The initial uptake of trimethylaluminium with no inhibitor on clean Cu(111) compared with amorphous HfO2 with an OH density of 6.7 nm⁻² (precursor pressure of 10 Pa) was studied in transition-state theory on optB88-vdW//r2SCAN+rVV10 (no better than guessing on published processes) (remark: r2SCAN+rVV10 missed its lab check on sticking probabilities; first steps on ideal surfaces, not a film's selectivity; one patch of a glass that a learned potential made; the limits are for a further step that takes 1 s or no time; this approach missed its lab check on selectivity; uptake on Cu(111) may be too high), where its lower limit of log10 of the uptake rate on Cu(111) over that on HfO2 (150 °C) equals -8.7, its lower limit of log10 of the uptake rate on Cu(111) over that on HfO2 (250 °C) equals -7.9, its lower limit of log10 of the uptake rate on Cu(111) over that on HfO2 (350 °C) equals -7.4, its upper limit of log10 of the uptake rate on Cu(111) over that on HfO2 (150 °C) equals 0.0, its upper limit of log10 of the uptake rate on Cu(111) over that on HfO2 (250 °C) equals -0.2 and its upper limit of log10 of the uptake rate on Cu(111) over that on HfO2 (350 °C) equals -0.5.